DFT results

Within HSE, tetragonal U3Si is found to have a density of electronic states g(E) within roughly 0.2 eV on either side of the Fermi level of 1.034 states/eV per atom. Within r²SCAN, a (11-20) film of FePt2Au (about 8 Å thick, with Ag for the outermost Au) is found to have a density of electronic states g(E) within roughly 0.2 eV on either side of the Fermi level of 0.592 states/eV per atom, a near-E_F spin polarization of -52.59 % and a largest atomic spin magnetic moment of 3.386 Bohr magnetons.